{"formula": "Ge(100)-(2×1), with one OH and one H on each dimer, and every OH on the same side of the row", "case": "band of the O-H stretch of OH bonded to Ge (3 modes per cell) at the reacting site before the step O-H* + Hf(NEtMe)4 → O-Hf(NEtMe)3* + HNEtMe, 1.3 nm² cell", "xc": "PBEsol", "remark": "not checked against measurements", "infrared intensity per cell for polarization perpendicular to the surface [km/mol]": 51}
{"formula": "α-cristobalite SiO2(101) with 4.9 single silanols per nm²", "case": "band of the Si-O stretch of OH bonded to Si (the lower in wavenumber of 2 such; one mode per cell) at the reacting site after the step O-SiH2I* + H2O → O-SiH2(OH)* + HI (earlier: SiH2I2 binds at O-H and loses I as HI), 1.6 nm² cell", "xc": "r2SCAN+rVV10", "remark": "not checked against measurements; the product may have lower forms", "infrared intensity per cell for polarization perpendicular to the surface [km/mol]": 15}
{"formula": "otherwise H-passivated Si(001)-(2×1) surface", "case": "band of the antisymmetric Si-H stretch of SiH3 bonded to Ge (2 modes per cell) at the reacting site after the step SiH3CH3(g) → SiH3* + CH3* (at the two atoms of one dimer (bare Ge and bare Ge)), supercell cross-section 2.4 nm²", "xc": "PBEsol", "remark": "not checked against measurements; the product may have lower forms; rough, from few k-points", "IR intensity per cell summed over both in-plane directions [km/mol]": 180}
{"formula": "β-Si3N4(0001) with 6.0 NH2/nm² and 6.0 NH/nm²", "case": "band of the bend of NH bonded to two Si (one mode per cell) at the reacting site before the step N-MoF5* + NH3 → N-MoF4(NH2)* + HF (earlier: MoF6 binds at N-H and loses F as HF; one surface proton had also moved), supercell cross-section 1.5 nm²", "xc": "PBEsol", "remark": "not checked against measurements; rough, from few k-points", "IR intensity per cell summed over both in-plane directions [km/mol]": 210}